First-principles data

At the PBEsol, for the best-conducting or the mean polarisation level, Be₂BaSiP (I4mm) (wavelength: 800, thickness: 10) (remark: above a zero of ε1 at 1.69 eV that is too damped to count) shows an Epl of the lowest plasmon mode (best-conducting or average polarization) of 12.00 eV. At the r2SCAN, for the best-conducting or the mean polarisation level, RhCaAs (Pnma) shows an Epl of the lowest plasmon mode (best-conducting or average polarization) of 15.13 eV. At the r2SCAN, for the best-conducting or the mean polarisation level, Hg₂Na (P6/mmm) shows an Epl of the lowest plasmon mode (best-conducting or average polarization) of 2.50 eV. At the r2SCAN, for the best-conducting or the mean polarisation level, Au₂Sc (I4/mmm) (remark: above a zero of ε1 at 1.03 eV that is too damped to count) shows an Epl of the lowest plasmon mode (best-conducting or average polarization) of 11.41 eV. At the r2SCAN, for the best-conducting or the mean polarisation level, Y3SnC (Pm-3m) (remark: above a zero of ε1 at 0.63 eV that is too damped to count) shows an Epl of the lowest plasmon mode (best-conducting or average polarization) of 10.20 eV. At the PBE, for the best-conducting or the mean polarisation level, Ta₃N₄ (Pm3̄m) (wavelength: 633, thickness: 20) shows an Epl of the lowest plasmon mode (best-conducting or average polarization) of 1.89 eV. At the r2SCAN+rVV10, for the best-conducting or the mean polarisation level, KRh2P2 (I4/mmm) (wavelength: 633, thickness: 10) shows an Epl of the lowest plasmon mode (best-conducting or average polarization) of 14.24 eV. At the r2SCAN, for the best-conducting or the mean polarisation level, Zn₂Th (P6/mmm) (remark: above a zero of ε1 at 1.22 eV that is too damped to count) shows an Epl of the lowest plasmon mode (best-conducting or average polarization) of 13.59 eV. According to r2SCAN+rVV10, for the best-conducting or the mean polarisation, half-Heusler PtMgSb has an Epl of the lowest plasmon mode (best-conducting or average polarization) of 2.16 eV. According to r2SCAN, for the best-conducting or the mean polarisation, GaCuMg (Imma) has an Epl of the lowest plasmon mode (best-conducting or average polarization) of 14.01 eV. At the r2SCAN, for the best-conducting or the mean polarisation level, In₂NiLi (Fm3̄m) shows an Epl of the lowest plasmon mode (best-conducting or average polarization) of 12.03 eV. At the r2SCAN+rVV10, for the best-conducting or the mean polarisation level, Ta2Te (P4/nmm) shows an Epl of the lowest plasmon mode (best-conducting or average polarization) of 20.66 eV. According to PBE, for the best-conducting or the mean polarisation, In₄MgLi (P4/mmm) (wavelength: 300, thickness: 10) has an Epl of the lowest plasmon mode (best-conducting or average polarization) of 10.91 eV. According to r2SCAN, for the best-conducting or the mean polarisation, Ga₈ZnPt₆Ge₃ (P4̄m2) (remark: above a zero of ε1 at 6.03 eV that is too damped to count) has an Epl of the lowest plasmon mode (best-conducting or average polarization) of 17.14 eV. At the r2SCAN, for the best-conducting or the mean polarisation level, Pd₂Sb (Fm3̄m) shows an Epl of the lowest plasmon mode (best-conducting or average polarization) of 15.32 eV. At the r2SCAN, for the best-conducting or the mean polarisation level, LuNiIn4 (Cmcm) shows an Epl of the lowest plasmon mode (best-conducting or average polarization) of 12.41 eV. At the r2SCAN, for the best-conducting or the mean polarisation level, Th3CTe (Cmcm) shows an Epl of the lowest plasmon mode (best-conducting or average polarization) of 14.76 eV. According to r2SCAN+rVV10, for the best-conducting or the mean polarisation, Sn₂AuP (R3̄m) has an Epl of the lowest plasmon mode (best-conducting or average polarization) of 15.86 eV. According to r2SCAN, for the best-conducting or the mean polarisation, Mg₂Th (P6₃/mmc) has an Epl of the lowest plasmon mode (best-conducting or average polarization) of 12.12 eV. At the r2SCAN, for the best-conducting or the mean polarisation level, Pd₂Ti (Immm) (remark: above a zero of ε1 at 1.32 eV that is too damped to count) shows an Epl of the lowest plasmon mode (best-conducting or average polarization) of 10.13 eV. According to r2SCAN, for the best-conducting or the mean polarisation, NiNbP (Pnma) has an Epl of the lowest plasmon mode (best-conducting or average polarization) of 22.70 eV. At the PBE, for the best-conducting or the mean polarisation level, InMg₂Li (Pmmn) (wavelength: 250, thickness: 10) shows an Epl of the lowest plasmon mode (best-conducting or average polarization) of 10.83 eV. According to PBEsol, for the best-conducting or the mean polarisation, In₂Te (P4/nmm) (wavelength: 800, thickness: 10) has an Epl of the lowest plasmon mode (best-conducting or average polarization) of 12.46 eV. At the r2SCAN+rVV10, for the best-conducting or the mean polarisation level, Sr₂C₆P (P3̄m1) shows an Epl of the lowest plasmon mode (best-conducting or average polarization) of 1.84 eV.